First-principles data

NbCrC2 (P4/mmm) by SevenNet-0 (machine-learned potential) -> highest zone-centre vibration of the computed cell 526.9 cm⁻¹, energy of mixing from NbC and CrC in the Fm-3m structure 178.4 meV/atom
RbPS2 (Cc, monoclinic) by r2SCAN meta-GGA -> highest zone-centre vibration of the computed cell 576.1 cm⁻¹
copper cobalt chromium oxide Cu2CoCrO4 (C2/m, monoclinic), +1.2% (001) biaxial strain by PET-OMat-S (machine-learned potential) -> highest zone-centre vibration of the computed cell 718.0 cm⁻¹, energy relative to the unstrained cell 2.254 meV/atom, mean in-plane stress, positive in tension 2.638 GPa
Cd3S2Te (I-4m2, tetragonal) by revPBE0 -> highest zone-centre vibration of the computed cell 269.9 cm⁻¹
indium aluminum gallium selenide In2AlGaSe4 (C2, monoclinic) by rev-vdW-DF2 -> highest zone-centre vibration of the computed cell 358.7 cm⁻¹
Cd4AsPAt2 (I-4, tetragonal) by HSE06 hybrid DFT -> highest zone-centre vibration of the computed cell 342.9 cm⁻¹, energy of mixing from Cd2PAt and Cd2AsAt in the I-42d structure 0.652 meV/atom
TiSHBr (R3m, rhombohedral) by r2SCAN+D3(BJ) -> highest zone-centre vibration of the computed cell 1229 cm⁻¹
intermetallic CaMgInZn3 (I4/mmm, tetragonal) by DFT (PBEsol) -> highest zone-centre vibration of the computed cell 212.4 cm⁻¹
KClF (I4/mmm, tetragonal) by DFT (PBEsol) -> highest zone-centre vibration of the computed cell 438.3 cm⁻¹
KHIBr (P6_3mc, hexagonal) by PET-OMat-S+D3(BJ) (machine-learned potential) -> highest zone-centre vibration of the computed cell 1459 cm⁻¹, energy of mixing from KHBr2 and KHI2 in the P63/mmc structure 1.973 meV/atom
ordered Cs0.75K0.25H (Pm-3m, cubic) by HSE06 hybrid DFT -> highest zone-centre vibration of the computed cell 545.3 cm⁻¹, Poisson's ratio (Hill average) 0.206, longitudinal speed of sound in a polycrystal 2.620 km/s, transverse speed of sound in a polycrystal 1.594 km/s, elastic Debye temperature 167.2 K
PbCd2Se2S (Cm, monoclinic) by DFT (PBEsol) -> highest zone-centre vibration of the computed cell 272.2 cm⁻¹
intermetallic CuAgIn4Sn4 (Amm2, orthorhombic) by PET-OMAD-S (machine-learned potential) -> highest zone-centre vibration of the computed cell 127.9 cm⁻¹
sodium lithium oxide Na2LiO3 (Cm, monoclinic) by DFT (PBEsol) -> highest zone-centre vibration of the computed cell 881.3 cm⁻¹
intermetallic TiCo2Sn (I4/mmm, tetragonal) by PET-OMat-S (machine-learned potential) -> highest zone-centre vibration of the computed cell 252.2 cm⁻¹
KRbTiF4Cl2 (Cm, monoclinic) by r2SCAN meta-GGA -> highest zone-centre vibration of the computed cell 598.6 cm⁻¹, energy of mixing from Rb2TiF4Cl2 and K2TiF4Cl2 in the C2/m structure 3.082 meV/atom